First-principles data

| crystal | case | theory | thermochemical threshold energy at 0 K [eV] |
|---|---|---|---|
| gas-phase dissociative ionization e⁻ + Me2C=CH2 → CH3C(CH)CH3⁺ (rearranged) + H + 2 e⁻ | parent molecule: isobutene | ωB97M-V//ωB97X-D3(BJ) | 11.72 |